[SCAN] Sn2HfSSe5 (P3m1, no. 156) (remark: doubtful: it includes the strain energy of another functional's geometry): formation enthalpy = -0.78 eV/atom
[rev-vdW-DF2] GaZnLa (C2/m, no. 12) (remark: doubtful: it includes the strain energy of another functional's geometry): formation enthalpy = -0.56 eV/atom
[r2SCAN+D3(BJ)] Ti3S4Te2 (P3m1, no. 156): formation enthalpy = -1.33 eV/atom
[LDA] Fe3Co5 (Cmmm, no. 65): formation enthalpy = 0.05 eV/atom
[LAK] SrBaZr2O6 (P4/mmm) (remark: doubtful: it includes the strain energy of another functional's geometry): formation enthalpy = -3.64 eV/atom
[PBEsol] HgAuTi4C2 (P-6m2, no. 187): formation enthalpy = -0.69 eV/atom
[LAK] SnAgRhMn (F-43m, no. 216): formation enthalpy = -0.14 eV/atom
[HSE06+D3(BJ)] Ta2WS2Se4 (P3m1) (remark: doubtful: it includes the strain energy of another functional's geometry): formation enthalpy = -0.87 eV/atom
[LDA] C18H12As4 (P-1) (remark: doubtful: it includes the strain energy of another functional's geometry): formation enthalpy = 0.29 eV/atom
[LAK] BiAlSe (Pnma, no. 62): formation enthalpy = -0.48 eV/atom
[WC] MnCoY2O6 (R-3, no. 148) (remark: doubtful: it includes the strain energy of another functional's geometry): formation enthalpy = -2.64 eV/atom
[r²SCAN] PbHgCu2S3Se (P1, no. 1), P1 order with 50% unlike pairs: formation enthalpy = -0.29 eV/atom
[r²SCAN] TaCo5 (C2/m): formation enthalpy = 0.00 eV/atom
[r²SCAN] In6AgZnAu4Y4Ca2 (Imm2, no. 44): formation enthalpy = -0.74 eV/atom
[mBEEF] PtTaNbTe6 (Cm) (remark: doubtful: it includes the strain energy of another functional's geometry): formation enthalpy = -0.41 eV/atom
[r2SCAN+rVV10] Ge2S3 (R-3) (remark: doubtful: it includes the strain energy of another functional's geometry): formation enthalpy = -0.21 eV/atom
[SevenNet-0 (machine-learned potential)] Sn3Ag8 (C2/m, no. 12): formation enthalpy = -0.03 eV/atom
[MACE-MPA-0 (machine-learned potential)] Sn3NiRu2La3 (P-62m, no. 189): formation enthalpy = -0.57 eV/atom
[r²SCAN] Al5N2As3 (R3m): formation enthalpy = -0.60 eV/atom
[r²SCAN] ordered Ta1.5Nb1.5W2Mo2 (Cmmm, no. 65): formation enthalpy = -0.06 eV/atom
[PBEsol] RuNi3Cu3 (I4mm): formation enthalpy = 0.12 eV/atom
[PBEsol] CuNpPO (P4/nmm, no. 129): formation enthalpy = -1.52 eV/atom
[r²SCAN] Mg3S2Te (P6_3mc, no. 186): formation enthalpy = -1.40 eV/atom
[PBEsol] Au2InSb2 (P63/mmc): formation enthalpy = -0.07 eV/atom